According to HSE, In8TeSeS2 in Pmm2 (2 + 2 superlattice) (remark: doubtful) has a density of states within about 0.4 eV of the Fermi energy of 0.216 states/eV per atom.
At the MGGAC level, Cu4Sn2BiSb in P-6m2 (1 + 1 superlattice) shows a density of states within about 0.4 eV of the Fermi energy of 0.365 states/eV per atom.
At the TPSS level, SrRhNiBiSb in P4/nmm (1/1 superlattice) shows a density of states within about 0.4 eV of the Fermi energy of 0.651 states/eV per atom.
According to r²SCAN, MgAgHf<sub>2</sub>Zr<sub>2</sub>Pd<sub>2</sub> in P4mm (1/1 superlattice) has a density of states within about 0.4 eV of the Fermi energy of 0.507 states/eV per atom.
According to r²SCAN, MoTe<sub>2</sub>F in R-3m (remark: doubtful: the cell's symmetry or starting geometry may have kept it from a lower structure) has a density of states within about 0.4 eV of the Fermi energy of 0.516 states/eV per atom.
According to DFT-LDA, NiPtAuZn in P4/mmm (1/1 superlattice) has a density of states within about 0.4 eV of the Fermi energy of 0.966 states/eV per atom and a highest spin magnetic moment among all atomic sites of 0.000 Bohr magnetons.
According to rev-vdW-DF2, TiZrSSe<sub>3</sub> in Pm has a density of states within about 0.4 eV of the Fermi energy of 0.271 states/eV per atom.
According to r²SCAN+rVV10, WRu<sub>2</sub>In in Fm-3m has a density of states within about 0.4 eV of the Fermi energy of 1.173 states/eV per atom.
According to TASK, Pt<sub>2</sub>Ni in I4/mmm has a density of states within about 0.4 eV of the Fermi energy of 1.005 states/eV per atom, a DOS spin polarization near E<sub>F</sub> of -58.59 % and a highest spin magnetic moment among all atomic sites of 1.037 Bohr magnetons.
At the GGA-PBEsol level, CoIrNiPtCu<sub>6</sub> in Pm (1/1 superlattice) shows a density of states within about 0.4 eV of the Fermi energy of 0.753 states/eV per atom, a DOS spin polarization near E<sub>F</sub> of -21.93 % and a highest spin magnetic moment among all atomic sites of 1.320 Bohr magnetons.
According to GGA-PBEsol, Os<sub>8</sub>AlGa in P4/n (2/2 superlattice) has a density of states within about 0.4 eV of the Fermi energy of 0.948 states/eV per atom.
According to r²SCAN, BaSrSb4 in P-1 (2 + 2 superlattice) has a density of states within about 0.4 eV of the Fermi energy of 0.164 states/eV per atom.
At the r²SCAN level, half-Heusler TmPtSb shows a density of states within about 0.4 eV of the Fermi energy of 1.654 states/eV per atom, a DOS spin polarization near E<sub>F</sub> of -84.49 % and a highest spin magnetic moment among all atomic sites of 1.667 Bohr magnetons.
According to GGA-PBEsol, ZrTaV<sub>4</sub> in F-43m (1/1 superlattice) has a density of states within about 0.4 eV of the Fermi energy of 1.498 states/eV per atom, a VRH shear modulus G of 16.55 GPa, a polycrystalline Young's modulus (Hill) of 48.16 GPa, a highest Γ-point phonon frequency of the simulation cell of 314.5 1/cm, a ν (Hill average) of 0.455 and a longitudinal wave velocity of the polycrystalline aggregate of 4.827 km/s.
According to DFT-LDA, Hf<sub>4</sub>ZrTiN<sub>2</sub> in Cmmm (1/1 superlattice) has a density of states within about 0.4 eV of the Fermi energy of 0.586 states/eV per atom.
At the mBEEF level, Ag<sub>3</sub>In in I4/mmm shows a density of states within about 0.4 eV of the Fermi energy of 0.277 states/eV per atom.
According to vdW-DF-cx, BaAuSn in Pnma has a density of states within about 0.4 eV of the Fermi energy of 0.593 states/eV per atom.
At the HSE level, HfPdNiAl in F-43m shows a density of states within about 0.4 eV of the Fermi energy of 0.463 states/eV per atom.
At the GGA-PBEsol level, CaCoAuSiGe in P-4m2 (4 + 4 superlattice) shows a density of states within about 0.4 eV of the Fermi energy of 0.575 states/eV per atom, a DOS spin polarization near E<sub>F</sub> of -16.18 % and a highest spin magnetic moment among all atomic sites of 1.114 Bohr magnetons.
According to GGA-PBEsol, IrGa in Pnma has a density of states within about 0.4 eV of the Fermi energy of 0.490 states/eV per atom.
According to GGA-PBEsol, TiCrAu<sub>10</sub> in Pmma (2/2 superlattice) has a density of states within about 0.4 eV of the Fermi energy of 0.605 states/eV per atom, a DOS spin polarization near E<sub>F</sub> of 13.84 % and a highest spin magnetic moment among all atomic sites of 3.557 Bohr magnetons.
At the vdW-DF3-opt2 level, AgCu2I2Br2 in Cmm2 (1 + 1 superlattice) (remark: doubtful: the average over energy may be far from the value at the Fermi level itself, and can even change the other way) shows a density of states within about 0.4 eV of the Fermi energy of 0.794 states/eV per atom.
At the DFT-LDA level, CoNiSi<sub>2</sub> in P2<sub>1</sub> shows a density of states within about 0.4 eV of the Fermi energy of 0.358 states/eV per atom.
At the MGGAC level, ZrTa<sub>3</sub>Al<sub>2</sub> in Fmm2 shows a density of states within about 0.4 eV of the Fermi energy of 0.483 states/eV per atom.